Calculated properties

Mg₃ZnGe₂O₈ (R-3m) / SevenNet-l3i5 (machine-learned potential) / enthalpy of formation -2.12 eV/atom
Zr₂CO (R-3m) / LAK (remark: doubtful: it includes the strain energy of another functional's geometry) / enthalpy of formation -1.93 eV/atom